Tb-doped tetragonal (P42/nmc) Hf0.5Zr0.5O2 with Tb on 12.5% of cation sites and compensating vacancies on 3.12% of O sites, stress-free, one quasi-random Hf14Zr14Tb4O62 cell by r²SCAN+rVV10 (remark: the tetragonal cell is distorted, and is tetragonal only on average; nearer to cubic than to tetragonal) => effective coordination number of Tb 7.5, mean bond length around Tb 2.337 angstrom, effective coordination number of Hf 6.7, mean bond length around Hf 2.133 angstrom, effective coordination number of Zr 7.0, mean bond length around Zr 2.168 angstrom